Formula  Space group  Case  Theory  Remark  Ionization potential [eV]
BaNpO2(PO4)·H2O  P21/c  (011) surface, ending in H (out of OH) over O (out of OH), NpO2 (out of NpO2H), O, H (out of NpO2H), H, H (out of OH), O (out of OH) and P, from the bulk band edges  r2SCAN  -  4.80
K2MnS2  Ibam, orthorhombic  (110) surface plane, outermost layer K, subsurface S, from the bulk band edges  r2SCAN+rVV10  -  2.48
huntite-type neodymium ferroborate  -  (10-11) surface plane, outermost layer O, subsurface O and Fe, from the bulk band edges  HSE06  4f levels left out  8.21
K2PbO2  P-1  (01-1) surface, ending in 2 K over K2PbO3, from the bulk band edges  HSE06  -  3.91
HgCdS2  R3m  (01-18) surface, ending in CdS (out of HgCdS2) over HgCdS2, from the bulk band edges  HSE06  -  6.56
potassium indium diphosphate  P2_1/c, monoclinic  (001) surface plane, outermost layer a half-occupied layer of O, subsurface O, from the bulk band edges  r2SCAN  -  7.72
SnRuTe  P2_1/c, monoclinic  (10-1) surface plane, outermost layer Sn, subsurface Te, from the bulk band edges  r2SCAN  -  4.66
AgZn2AlTe4  I-42m, tetragonal  (101) surface plane, outermost layer a half-occupied layer of Ag, subsurface Te, from the bulk band edges  r2SCAN+rVV10  -  5.31
NiV4S8  C2/m  (31-2) surface, ending in half a plane of S over S and V, from the bulk band edges  r2SCAN  -  5.55
BaV4O9  P2/c  (101) surface, ending in half a plane of BaO5 over 2 O, from the bulk band edges  r2SCAN+U  -  5.57
Ag3P11  Cm  (20-1) surface, ending in P over Ag, from the bulk band edges  HSE06  -  5.24
BaMnB2O5  P2_1/c, monoclinic  (001) surface plane, outermost layer Mn, subsurface O, from the bulk band edges  HSE06  -  5.34